Q: What does HSE06 on r2SCAN+rVV10 geometries give for w-ZnO ((0001) film at 0% biaxial strain, uniform polarization reversal through the layered hexagonal structure)?
A: The calculated bandgap (at the transition state) is 2.86 eV.

Q: What does HSE06 on r2SCAN+rVV10 geometries give for antipolar orthorhombic (Pbca) HfO2 with In on 6.25% of the cation sites and Ta on 6.25% of the cation sites (stress-free, one quasi-random Hf28In2Ta2O64 cell) (remark: not checked against measurements)?
A: The calculated bandgap (counting any defect levels) is 5.41 eV.

Task: estimate the rev-vdW-DF2 result for a 3-layer stack of H-MoTe2 in AbA CaC AcA stacking (sites lettered from the bottom, anions in capitals) (remark: not checked against measurements).
Answer: calculated bandgap 0.87 eV

Task: estimate the HSE06 on r2SCAN+rVV10 geometries result for layered hexagonal AlN (layers constrained to be planar) with 25% of all cations replaced by B, exclusively in alternate basal planes (stress-free, Al36B12N48 cell) (remark: this method missed its lab check).
Answer: calculated bandgap (counting any defect levels) 4.43 eV

Task: estimate the LDA result for non-polar orthorhombic Hf0.5Zr0.5O2 (space group Pbcn) co-doped with 12.5 cat.% In and 12.5 cat.% Ta (stress-free, one quasi-random Hf12Zr12In4Ta4O64 cell) (remark: not checked against measurements).
Answer: calculated bandgap (counting any defect levels) 3.94 eV

Q: What does HSE06 on r2SCAN+rVV10 geometries give for nickel-doped ZrO2 in the polar Pca2_1 phase, Ni on 9.38% of cation sites with compensating V_O on 4.69% of O sites (stress-free, one quasi-random Zr29Ni3O61 cell) (remark: not checked against measurements)?
A: The calculated bandgap (counting any defect levels) is 4.50 eV.

Task: estimate the HSE06 on r2SCAN+rVV10 geometries result for perovskite BaTiO3 with 1 Ca for Ba in 8 formula units (stress-free, space group R3m) (remark: not checked against measurements; functionals give different space groups).
Answer: calculated bandgap 3.83 eV

Q: What does HSE give for monoclinic P21/c ZrO2 with 3.12% cation-site Sr doping and 1.56% of O sites vacant for charge compensation (stress-free, one quasi-random Zr31SrO63 cell) (remark: not checked against measurements)?
A: The calculated bandgap (counting any defect levels) is 5.29 eV.